DFT results

* V3Mn6Zn2Cd (Cmmm): DFT-r2SCAN (remark: doubtful) Cd–neighbour distance averaged over the 14 closest atoms 2.895 Å